Calculated properties

r2SCAN+rVV10 run on 4-layer stack of MoSi2N4 in AbBcBbA CaAbAaC AbBcBbA BcCaCcB stacking, site order: bottom to top, uppercase = anion (remark: not checked against measurements) finished: share of the conduction band minimum on layer 1 from the bottom = 0.00 %, share of the conduction band minimum on layer 2 from the bottom = 0.00 %, share of the conduction band minimum on layer 3 from the bottom = 0.00 %, share of the conduction band minimum on layer 4 from the bottom = 100 %